compound, system, theory, remark, magnitude of the vacuum-level step across the film [eV], "ionisation potential shift relative to the clean slab (measured from the bulk valence band maximum, averaged over the two faces) [eV]"
free-standing (112) slab of tetragonal (P42/nmc) HfO2 with 8 cation layers, "indexed on a 3.6 × 3.6 × 5.2 Å cell, with 1 HF taken up on each face per 36 Å² cell", HSE06 on r²SCAN+rVV10 geometries, not checked against measurements; it may have no barrier to the lower form; sensitive to the arrangement of H; only metastable, 0.00, 2.64
"m-ZrO2 (-101) slab in vacuum (P21/c, 8 cation layers)", with 1 × (O replaced by NH) on each face per 35 Å² cell, r²SCAN+rVV10, not checked against measurements; sensitive to the arrangement of H, 0.00, -0.35